Computed values

* LaRuSn3(1 0 0) surface (space group I4mm), 9.5 Å film: optPBE-vdW (remark: doubtful) near-Fermi-level density of states (DOS, window half-width ≈ 0.2 eV) 0.649 states/eV per atom
* Rb2ZrCl4Br2 (space group C2/m), zirconium-site yttrium, 1 in 4: r2SCAN+D3(BJ) substitutional energy 1.13 eV
* Rh6NiAl5(0 1 0) surface (space group Cmmm), 12.6 Å film: DFT-PBEsol surface formation energy 2.25 J/m²
* SmTlSe2(11-20) surface (space group R-3m), 4.2 Å film: PBEsol+SOC magnetization M 1.25 μB per atom
* Ba3Sr3Sn2O2 (space group R-3m): AM05 average volume per atom 29.3 Å³/atom
* Heusler TiCo2Al (space group Fm-3m), Cr substituting for Ti, 1 in 8: DFT-r2SCAN lattice parameter a 5.783 Å, mean dopant-site bond length (CN = 8) 2.496 Å, relative change in volume per atom -0.785 %
* Mo4S5Se2Te, neutral tellurium-on-selenium antisite defect (site 2 of 2) in a sheet, 36-atom cell: r2SCAN+rVV10 (remark: doubtful) EA 3.79 eV
* FePd2Au (space group P4/mmm), neutral O interstitial, 32-atom cell: DFT-HSE06 total spin magnetic moment of the cell 32 μB, highest spin moment of any atom 3.573 μB